At the DFT (r2SCAN) level, In_Al defect near the interface between amorphous Al₂O₃ and the amorphous InGaZnO₄ beneath it (z = 0.2 Å into a-InGaZnO₄ (z = 0 at interface 1), bonding neighbors: 5 O) (remark: one site in one model; a metastable level in HSE06; the same calculation in HSE06 missed its lab check) shows a trap energy E_T − E_V for the +2/+1 transition, with respect to the a-InGaZnO₄ valence band of 0.44 eV and a trap energy E_T − E_V for the +1/0 transition, with respect to the a-InGaZnO₄ valence band of 0.13 eV.